{"compound": "amorphous SiO₂ with 4.1 F/nm²", "system": "ligand transfer F* + Si(CH3)4 → CH3* + SiF(CH3)3, which hands CH3 to a top Si atom (originally bonded to 3 O and 1 F), 1.45 nm² supercell", "method": "ωB97M-V//r²SCAN+rVV10 with a CCSD(T) cluster correction", "remark": "not checked against measurements; one patch of a glass that a learned potential made", "adsorption energy of the reactant in the initial state, negative when bound [eV]": -0.51, "energy change of reaction, separated reactants to products after desorption [eV]": -0.19, "energy of the adsorbed products relative to the separated reactants, before desorption [eV]": -0.55, "energy to desorb the gaseous product [eV]": 0.36}
{"compound": "H-covered Si(001)-(2×1) with rebonded SB step edges, apart from the reacting sites", "system": "reaction SiH3CH3(g) → SiH3* + CH3* (dissociative adsorption) at two neighbouring rebonded atoms at a step's foot (bare Si and bare Si), 4.73 nm² supercell", "method": "rev-vdW-DF2//r²SCAN+rVV10", "remark": "not checked against measurements", "ΔE_ads before reaction (negative if bound) [eV]": -0.33, "reaction energy relative to the separated reactants [eV]": -2.51}